Calculated properties

Formula	Symmetry	Theory	Average volume per atom [A^3/atom]
tetragonal LaCoAl6	P4/mmm	PET-OMat-S (machine-learned potential)	18.7